ZrRu4Zn2Ge in P4/mmm was studied in rSCAN, where its mean density of states in a window of roughly ±0.2 eV centred on E_F equals 0.905 states/eV per atom. AuCNb2 in R3m was studied in r²SCAN, where its mean density of states in a window of roughly ±0.2 eV centred on E_F equals 0.662 states/eV per atom, its average Fermi velocity equals 4.008 10⁵ m/s, its Drude plasma energy ħω_p averaged over directions equals 4.843 eV, its ħω_p,ab equals 5.031 eV, its c-axis Drude plasma frequency equals 4.443 eV and its ρ_0λ averaged over transport directions equals 9.874 10⁻¹⁶ Ω m². Ag2As2BaSr in P-3m1 (constrained to the BaSrAg2P2 lattice) was studied in LDA (VWN), where its mean density of states in a window of roughly ±0.2 eV centred on E_F equals 0.098 states/eV per atom. Within HSE, N5Nb4Ta in P-6m2 is found to have a mean density of states in a window of roughly ±0.2 eV centred on E_F of 0.027 states/eV per atom, a Hill-averaged shear modulus G_H of 257.1 GPa, a polycrystalline Young's modulus (Hill) of 621.9 GPa, a c11 of 668.8 GPa, a c12 of 216.1 GPa and a c13 of 141.2 GPa. NbAu5 in Cmmm was studied in r²SCAN (remark: doubtful: the average over energy may be far from the value at the Fermi level itself, and can even change the other way), where its mean density of states in a window of roughly ±0.2 eV centred on E_F equals 0.788 states/eV per atom. Within WC, Ga2La3 in I4/mmm (under biaxial strain of +3% in the (001) plane, other dimensions fixed) is found to have a mean density of states in a window of roughly ±0.2 eV centred on E_F of 1.225 states/eV per atom, an elastic strain energy of 17.89 meV/atom and an average in-plane normal stress (+ tensile, − compressive) of 2.883 GPa. Within GGA-PBEsol, FeIrNi in I4mm is found to have a mean density of states in a window of roughly ±0.2 eV centred on E_F of 1.231 states/eV per atom, an average Fermi velocity of 3.214 10⁵ m/s, a spin polarisation in the vicinity of the Fermi level of 7.89 %, a Hill-averaged shear modulus G_H of 128.6 GPa, a polycrystalline Young's modulus (Hill) of 329.3 GPa and a c11 of 460.8 GPa. Within LAK, LaRuZn in P-6m2 is found to have a mean density of states in a window of roughly ±0.2 eV centred on E_F of 0.527 states/eV per atom. ZrTiC in Pmmn was studied in SCAN+rVV10, where its mean density of states in a window of roughly ±0.2 eV centred on E_F equals 0.649 states/eV per atom. Within r²SCAN, W2CuAl5 in P4/mmm is found to have a mean density of states in a window of roughly ±0.2 eV centred on E_F of 0.094 states/eV per atom. LaPt2Y in Amm2 (+0.8% equibiaxial strain in (001)) was studied in MS-B86bl, where its mean density of states in a window of roughly ±0.2 eV centred on E_F equals 0.657 states/eV per atom, its average Fermi velocity equals 4.743 10⁵ m/s, its elastic strain energy equals 1.096 meV/atom and its average in-plane normal stress (+ tensile, − compressive) equals 0.962 GPa. Within rMS-RPBEl, N2NbZr in P4/mmm (shear strain of +2.25% between the [110] and [001] directions) is found to have a mean density of states in a window of roughly ±0.2 eV centred on E_F of 0.444 states/eV per atom, an average Fermi velocity of 8.348 10⁵ m/s, an elastic strain energy of 1.735 meV/atom and a shearing stress (τ) of 2.279 GPa.